DFT results

With PBEsol, we obtain for CuPt3Co4O8 in R-3m an energy of mixing from PtCoO2 and CuCoO2 in the R-3m structure of 10.03 meV/atom.